Calculated properties

DFT (PBEsol) predicts that a Zr-for-Y substitution (Zr_Y) (next to 12 Y) in Y3Ca (space group P-6m2) (1 in 27) has a DOS within ~0.4 eV of EF of 1.611 states/eV per atom.
SevenNet-0 (machine-learned potential) gives ZnLa2O4 (space group C2/m) a ΔHf of -2.87 eV per atom.
r2SCAN+rVV10 predicts that the (001) surface of CoCu3Sn6 (space group P21/c) (4.6 Å film) has a DOS within ~0.2 eV of EF of 0.586 states/eV per atom.
DFT (r2SCAN) gives a Pd2ZrBaSb2(11-20) slab (space group P-3m1) (9.1 Å film) a conduction band minimum below the vacuum level of 3.50 eV.
HSE12s predicts that a Co3ZrHf2(1 1 0) slab (space group P4/mmm) (6.6 Å film) (remark: doubtful: it includes the strain energy of another functional's geometry) has a surface energy γ of 2.29 J m⁻².
hybrid DFT (HSE06) gives a ZrZn2F8(0 0 1) slab (space group C2/m) (4.3 Å film) a mean nearest-neighbour distance of 1.984 Å, a separation of the film's two opposite outermost atomic planes of 2.390 Å and a smallest interatomic separation of 1.953 Å.
EAM (force field) predicts that AlPt2Ti (space group P4/mmm) (remark: doubtful: it relaxed to a cell whose proportions differ from the given one's by over 8%; without LO-TO splitting) has a maximum zone-center phonon frequency (no LO-TO splitting) of 276 cm-1.
GAM predicts that a TiTa4C5(0 1 0) slab (space group Immm) (8.8 Å film) has a DOS within ~0.2 eV of EF of 0.323 states/eV per atom.
r2SCAN+rVV10 predicts that a neutral interstitial C atom (C_i) in Pt3Se4 (space group R-3m) (28-atom cell) has a DOS within ~0.4 eV of EF of 0.336 states/eV per atom.
hybrid DFT (HSE06) predicts that a neutral interstitial H atom (H_i) in IrTi2Ge2 (space group P4/mnc) (40-atom cell, from the pure elements) (remark: doubtful: it includes the strain energy of another functional's geometry) has an E_form of 0.19 eV.
PET-MAD-S 1.6 (machine-learned potential) gives a PdRh5(1 1 0) slab (space group P4/mmm) (7.6 Å film) a surface energy γ of 2.46 J m⁻².
DFT (PBEsol) predicts that ScRuFe2C (space group P4/mmm) has a DOS within ~0.4 eV of EF of 0.986 states/eV per atom, a spin polarization ratio near the Fermi energy of -28.86 % and a highest spin magnetic moment among all atomic sites of 0.466 μ_B.
DFT (r2SCAN) gives a neutral In vacancy (next to 1 Au, 1 Cu and 6 Sn) in AuCuInSn3 (space group P3m1) (36-atom cell) an average outward movement of the atoms coordinating the defect site of -0.095 Å and a displacement d_max of the most displaced host atom of 0.142 Å.
vdW-DF-cx predicts that a Pb-for-Sn substitution (Pb_Sn) in a sheet of Pt2SnSe6 (1 in 4) has a conduction band minimum below the vacuum level of 4.61 eV.
PBEsol+SOC gives an Al3CoRhIr(1 1 0) slab (space group P4mm) (4.2 Å film) (remark: doubtful) a DOS within ~0.2 eV of EF of 1.010 states/eV per atom.
hybrid DFT (HSE06) predicts that the (110) surface of CoCu2Al2 (space group I4mm) (6.3 Å film) has a magnetic moment of 0.35 μ_B/atom.
DFT (PBEsol) predicts that a neutral Pd monovacancy (V_Pd) (next to 4 Se and 2 Sn) in SnPd2Se3 (space group P-3) (36-atom cell) has a DOS within ~0.4 eV of EF of 0.440 states/eV per atom.
mTASK gives a (1 1 0) slab of stetindite (cerium(IV) silicate) (4.9 Å film) a VBM depth below vacuum of 7.34 eV.
DFT (LDA) gives Y3Ni2Si2 (space group Immm) (remark: doubtful: it includes the strain energy of another functional's geometry) a ΔHf of -0.70 eV per atom.
DFT (PBEsol) predicts that a S-for-P substitution (S_P) (site 1 of 2) in hexagonal zirconium monophosphide (1 in 16) has a DOS within ~0.4 eV of EF of 0.308 states/eV per atom.
DFT (r2SCAN) gives a neutral Ti monovacancy (V_Ti) (site 3 of 4) in NiPt3Ti4Ge4 (space group R3m) (36-atom cell, from the pure elements) an E_form of 4.47 eV.
r2SCAN+SOC gives a CuAuSrGe2(1 0 0) slab (space group I-4m2) (4.3 Å film) a DOS within ~0.2 eV of EF of 0.561 states/eV per atom.
r2SCAN+rVV10 gives a Sc2As(10-10) slab (space group P-62m) (6.3 Å film) a DOS within ~0.2 eV of EF of 1.054 states/eV per atom.
optB88-vdW gives an AlAg3Au4(1 1 0) slab (space group P4/mmm) (8.4 Å film) a workfunction of 4.92 eV.
rVV10 predicts that a Zn-for-Se substitution (Zn_Se) (site 2 of 3) in zirconium triselenide (space group P2_1/m) (1 in 24) (remark: doubtful: a label or description may not fit the structure that was computed) has a substitution energy of 0.19 eV.
MS-B86bl gives Cr substituting for Ta in 1T-TaS2 (space group P-3m1) (25% Cr) a DOS within ~0.4 eV of EF of 0.311 states/eV per atom, a spin polarization ratio near the Fermi energy of -8.59 %, a total spin moment per cell of 2.556 μ_B and a highest spin magnetic moment among all atomic sites of 2.720 μ_B.
DFT (r2SCAN) predicts that a Hg-for-In substitution (Hg_In) (11-fold site) in In3Pt2 (space group P-3m1) (1 in 18) has a substitution energy of 0.84 eV.
hybrid DFT (HSE06) predicts that an Au-for-Mg substitution (Au_Mg) (4-fold site) in ordered Mg2.5Zn0.5Ga (space group P6_3/mmc) (1 in 30) has a DOS within ~0.4 eV of EF of 0.245 states/eV per atom.
DFT (PBEsol) gives Au substituting for Pd (site 3 of 3) in La2Pd4InSi3 (space group P-4m2) (1 in 16) a DOS within ~0.4 eV of EF of 0.567 states/eV per atom.
DFT (r2SCAN) predicts that Se substituting for Br in a sheet of CdMn2Br6 (1 in 24) has a total spin moment per cell of 39 μ_B and a highest spin magnetic moment among all atomic sites of 4.614 μ_B.
r2SCAN+rVV10 predicts that a K-for-Li substitution (K_Li) in a sheet of PdLi2I6 (1 in 8) has a conduction band minimum below the vacuum level of 5.52 eV.
DFT (r2SCAN) gives a MgH2OCl2(1 0 0) slab (space group Pnma) (8.8 Å film) a calculated energy band gap of 5.61 eV.